Task: estimate the r2SCAN+rVV10 shifted to the HSE06 gap result for HfS₆Ti₂ (space group P-31m, trigonal).
Answer: refractive index at 589 nm (across c) 4.17 and refractive index at 589 nm (along c) 3.53

Task: estimate the r2SCAN+rVV10 shifted to the HSE06 gap result for O₁₂Se₂TlV₃ (space group P6₃, hexagonal).
Answer: refractive index at 589 nm (across c) 2.40 and refractive index at 589 nm (along c) 2.10

Q: What does r2SCAN+rVV10 shifted to the HSE06 gap give for C₃H₆MnN₄O₄ (space group Pca2₁, orthorhombic)?
A: The refractive index at 589 nm (along a) is 1.72, the refractive index at 589 nm (along b) is 1.71 and the refractive index at 589 nm (along c) is 1.56.

Q: What does r2SCAN+rVV10 shifted to the HSE06 gap give for BiCl₆Lu (space group C2, monoclinic)?
A: The refractive index at 589 nm (perpendicular to the ab plane) is 1.93, the refractive index at 589 nm (along a) is 1.99 and the refractive index at 589 nm (along b) is 2.00.

Q: What does r2SCAN shifted to the HSE06 gap give for YMg2Cr3S8 (space group R-3m)?
A: The refractive index at 589 nm (across c) is 2.70 and the refractive index at 589 nm (along c) is 2.61.

Q: What does r2SCAN+rVV10 shifted to the HSE06 gap give for CsGeKS₃ (space group C2/m, monoclinic)?
A: The refractive index at 589 nm (along b) is 1.94, the refractive index at 589 nm (at 11° from a) is 2.05 and the refractive index at 589 nm (at 49° from c) is 2.07.

Task: estimate the r2SCAN shifted to the HSE06 gap result for CsScF4 (space group Cmcm).
Answer: refractive index at 589 nm (along a) 1.46, refractive index at 589 nm (along b) 1.49 and refractive index at 589 nm (along c) 1.46

Q: What does r2SCAN+rVV10 shifted to the HSE06 gap give for YVSe2S2 (space group P-1)?
A: The refractive index at 589 nm (at 45° from b) is 3.03, the refractive index at 589 nm (at 40° from c) is 3.19 and the refractive index at 589 nm (at 10° from a) is 3.56.

Q: What does r2SCAN+rVV10 shifted to the HSE06 gap give for C22H10Br2F4 (space group P-1)?
A: The refractive index at 589 nm (at 14° from a) is 1.55, the refractive index at 589 nm (at 13° from b) is 2.14 and the refractive index at 589 nm (at 36° from c) is 2.49.

Q: What does r2SCAN shifted to the HSE06 gap give for Sb₂(SO₄)₃ (antimony sulfate) (space group R-3c, rhombohedral)?
A: The refractive index at 589 nm (across c) is 1.80 and the refractive index at 589 nm (along c) is 1.77.

Q: What does r2SCAN+rVV10 shifted to the HSE06 gap give for C7H8N2O4S (space group P-1)?
A: The refractive index at 589 nm (at 30° from a) is 1.55, the refractive index at 589 nm (at 55° from b) is 1.98 and the refractive index at 589 nm (at 38° from b) is 2.03.

Q: What does r2SCAN shifted to the HSE06 gap give for Li5V2N5 (space group C2/m)?
A: The refractive index at 589 nm (along a) is 2.60, the refractive index at 589 nm (along b) is 2.94 and the refractive index at 589 nm (perpendicular to the ab plane) is 3.11.

Q: What does r2SCAN+rVV10 shifted to the HSE06 gap give for Cl₂GeLaPr (space group P3m1, trigonal)?
A: The refractive index at 589 nm (across c) is 2.06 and the refractive index at 589 nm (along c) is 3.53.

Q: What does r2SCAN shifted to the HSE06 gap give for GeLi₄O₆Sn (space group C2, monoclinic)?
A: The refractive index at 589 nm (perpendicular to the ab plane) is 1.79, the refractive index at 589 nm (along a) is 1.83 and the refractive index at 589 nm (along b) is 1.83.

Q: What does r2SCAN+U shifted to the HSE06 gap give for F₇LiMn₂ (space group C2/c, monoclinic)?
A: The refractive index at 589 nm (along b) is 1.62, the refractive index at 589 nm (at 19° from a) is 1.63 and the refractive index at 589 nm (at 20° from c) is 1.76.

Q: What does r2SCAN+rVV10 shifted to the HSE06 gap give for IOPaTe (space group R3m, rhombohedral)?
A: The refractive index at 589 nm (across c) is 3.25 and the refractive index at 589 nm (along c) is 3.45.

Task: estimate the r2SCAN+rVV10 shifted to the HSE06 gap result for Br₆Li₃Lu (space group C2, monoclinic).
Answer: refractive index at 589 nm (perpendicular to the ab plane) 1.88, refractive index at 589 nm (along a) 1.89 and refractive index at 589 nm (along b) 1.89

Task: estimate the r2SCAN shifted to the HSE06 gap result for C₂CaCs₂O₆ (space group R-3m, rhombohedral).
Answer: refractive index at 589 nm (across c) 1.70 and refractive index at 589 nm (along c) 1.55

Task: estimate the r2SCAN shifted to the HSE06 gap result for Bi₂O₆SrTi (space group R3, rhombohedral).
Answer: refractive index at 589 nm (across c) 2.47 and refractive index at 589 nm (along c) 2.32

Q: What does r2SCAN+rVV10 shifted to the HSE06 gap give for C₄₄H₂₈LiN₄ (space group P-1, triclinic)?
A: The refractive index at 589 nm (at 33° from b) is 1.76, the refractive index at 589 nm (at 47° from a) is 4.32 and the refractive index at 589 nm (at 17° from c) is 4.49.

Q: What does r2SCAN+rVV10 shifted to the HSE06 gap give for BeBr₅CaK (space group C2/c, monoclinic)?
A: The refractive index at 589 nm (nearly perpendicular to the bc plane) is 1.75, the refractive index at 589 nm (at 4° from c) is 1.77 and the refractive index at 589 nm (along b) is 1.77.

Task: estimate the r2SCAN shifted to the HSE06 gap result for K₃LuO₈V₂ (space group P2₁/m, monoclinic).
Answer: refractive index at 589 nm (along b) 1.87, refractive index at 589 nm (at 43° from a) 1.88 and refractive index at 589 nm (at 45° from c) 1.90

Task: estimate the r2SCAN+rVV10 shifted to the HSE06 gap result for Cs₂P₂Zr (space group Ibam, orthorhombic).
Answer: refractive index at 589 nm (along a) 3.14, refractive index at 589 nm (along b) 2.64 and refractive index at 589 nm (along c) 1.95

As measured, La2S3 (phase not stated) has a refractive index of 2.85 (at 589 nm). As measured, La2S3 (γ, Th3P4-defect structure, I-43d) has a refractive index of 2.8 (at 550 nm).
Task: estimate the r2SCAN+rVV10 shifted to the HSE06 gap result for La₂S₃ (lanthanum sulfide) (space group P2₁/m, monoclinic).
Answer: refractive index at 589 nm (perpendicular to the bc plane) 2.60, refractive index at 589 nm (along b) 2.61 and refractive index at 589 nm (along c) 2.63